Relaxed structures from a DFT study of the reaction Rh(acac)(cod)* → Rh(acac)* + cod* on Rh(111) precovered with 11.4 Al per nm²

They can include metastable forms and reference structures, such as a clean host or a free molecule. Learned potentials proposed many of the starting structures, and made any amorphous part.

A slab (Al18Rh100), relaxed in rev-vdW-DF2 with the first 50 atoms held:
118
Lattice="13.4753 0 0 -6.7377 11.67 0 0 0 27.5" pbc="T T F"
Rh 0 1.556 6
Rh 2.695 1.556 6
Rh 5.39 1.556 6
Rh 8.085 1.556 6
Rh 10.78 1.556 6
Rh -1.347 3.89 6
Rh 1.348 3.89 6
Rh 4.043 3.89 6
Rh 6.738 3.89 6
Rh 9.433 3.89 6
Rh -2.695 6.224 6
Rh 0 6.224 6
Rh 2.695 6.224 6
Rh 5.39 6.224 6
Rh 8.085 6.224 6
Rh -4.043 8.558 6
Rh -1.347 8.558 6
Rh 1.348 8.558 6
Rh 4.043 8.558 6
Rh 6.738 8.558 6
Rh -5.39 10.892 6
Rh -2.695 10.892 6
Rh 0 10.892 6
Rh 2.695 10.892 6
Rh 5.39 10.892 6
Rh 1.348 0.778 8.2
Rh 4.043 0.778 8.2
Rh 6.738 0.778 8.2
Rh 9.433 0.778 8.2
Rh 12.128 0.778 8.2
Rh 0 3.112 8.2
Rh 2.695 3.112 8.2
Rh 5.39 3.112 8.2
Rh 8.085 3.112 8.2
Rh 10.78 3.112 8.2
Rh -1.347 5.446 8.2
Rh 1.348 5.446 8.2
Rh 4.043 5.446 8.2
Rh 6.738 5.446 8.2
Rh 9.433 5.446 8.2
Rh -2.695 7.78 8.2
Rh 0 7.78 8.2
Rh 2.695 7.78 8.2
Rh 5.39 7.78 8.2
Rh 8.085 7.78 8.2
Rh -4.043 10.114 8.2
Rh -1.347 10.114 8.2
Rh 1.348 10.114 8.2
Rh 4.043 10.114 8.2
Rh 6.738 10.114 8.2
Rh 2.69 9.334 10.343
Rh -0.001 -0.001 10.382
Rh 2.695 0.001 10.355
Rh 5.397 0 10.362
Rh 10.781 0.001 10.36
Rh -1.35 2.337 10.383
Rh 1.349 2.337 10.364
Rh 4.052 2.338 10.355
Rh 6.729 2.337 10.369
Rh 9.428 2.333 10.357
Rh 0.009 4.663 10.364
Rh 2.696 4.678 10.371
Rh 5.394 4.656 10.359
Rh 8.079 4.672 10.364
Rh 10.777 4.671 10.354
Rh -1.352 7.006 10.356
Rh 1.357 7.001 10.369
Rh 4.048 7.001 10.356
Rh 6.741 6.996 10.36
Rh 9.437 6.99 10.362
Rh -2.69 9.33 10.358
Rh 0.003 9.333 10.379
Rh 5.398 9.332 10.371
Rh 8.083 9.335 10.365
Rh 1.345 11.665 10.36
Rh 2.677 1.562 12.559
Rh 8.08 1.55 12.559
Rh -1.365 3.899 12.598
Rh 1.347 3.912 12.644
Rh 4.017 3.905 12.589
Rh 9.43 3.893 12.554
Rh -2.702 6.216 12.633
Rh 0.009 6.217 12.563
Rh 2.708 6.231 12.612
Rh 5.391 6.244 12.565
Rh 8.077 6.24 12.624
Rh 6.724 8.548 12.636
Rh -4.053 8.564 12.56
Rh -1.351 8.552 12.631
Rh 1.369 8.55 12.624
Rh 4.045 8.557 12.578
Rh -2.71 10.883 12.552
Rh -0.004 10.893 12.634
Rh 2.701 10.891 12.577
Rh 5.39 10.9 12.599
Rh 0 1.572 12.668
Rh 5.368 1.552 12.67
Rh 10.745 1.555 12.681
Rh 6.729 3.901 12.686
Rh -5.382 10.882 12.679
Al 9.15 0.606 14.589
Al 12.045 0.714 14.635
Al 1.505 0.84 14.626
Al 6.835 2.241 14.606
Al 3.809 2.438 14.582
Al -0.027 3.265 14.623
Al 10.691 3.323 14.588
Al 8.208 4.697 14.59
Al 5.183 4.844 14.579
Al 1.385 5.648 14.56
Al -1.279 6.855 14.558
Al -4.078 7.151 14.573
Al 5.227 7.672 14.582
Al 0.053 9.292 14.593
Al 2.827 9.35 14.553
Al -3.808 9.956 14.587
Al 6.675 10.029 14.624
Al -1.478 11.555 14.589
